Computed values

crystal	space group	theory	remark	formation energy from the elements [eV per atom]
SrSnO$_{2}$	#59	LDA	-	-2.30
Ba$_{2}$LuInO$_{5}$	#8	r²SCAN	-	-2.82
BaSrTi$_{2}$Sn$_{4}$O$_{12}$	#107	r²SCAN	-	-2.44
InGa$_{3}$Al$_{4}$Sb$_{7}$As	#1	LDA	doubtful: it includes the strain energy of another functional's geometry	-0.15
ordered Cd$_{0.8}$Hg$_{0.2}$Te	#119	MACE-MPA-0 (machine-learned potential)	-	-0.43
LaNiCu2	P63/mmc	r²SCAN	-	-0.15
Li$_{3}$Ca$_{2}$Sc$_{3}$	#38	r²SCAN	-	0.29
Ru2PtNiAl4	P4/mmm	HSE	doubtful: it includes the strain energy of another functional's geometry	-0.99
TiAu$_{2}$Cu	#123	GGA-PBEsol	-	-0.27
Ca2AuO2Br	R-3m	GGA-PBEsol	-	-2.11
Ta$_{2}$PdS$_{6}$	#12	TM	doubtful: it includes the strain energy of another functional's geometry	-0.93
HfNbSn	#139	HSE	doubtful: it includes the strain energy of another functional's geometry	-0.39
MoAsP	#1	PET-OMat-S (machine-learned potential)	-	-0.34
TaNb5S8	Pm	PET-MAD-S 1.6 (machine-learned potential)	-	-1.32
ordered In$_{0.5}$Al$_{0.5}$Se	#140	r²SCAN	-	-0.85
Nb$_{2}$Rh$_{3}$Zn	#123	HSE	doubtful: it includes the strain energy of another functional's geometry	-0.58